{"compound": "ordered Ga0.5Al0.5As", "space_group": "P2/m", "system": "silicon dopant on an arsenic site (Si_As) (next to 1 Al, 1 As and 2 Ga), substitution level 1/16", "method": "r²SCAN", "substitution energy [eV]": 1.28}
{"compound": "Sc4Ir7Si6", "space_group": "Im-3m", "system": "zirconium dopant on a scandium site (Zr_Sc), substitution level 1/8", "method": "PET-OMAD-S (machine-learned potential)", "substitution energy [eV]": 0.08}